Simulation summary

In$_{2}$NAs in P$\bar{4}$m2, #115; r²SCAN; cell volume per atom 21.4 Å^3/atom
FeCo7 in P4/mmm, -0.5% uniaxial strain along [100]; EAM (force field); cell volume per atom 11.2 Å^3/atom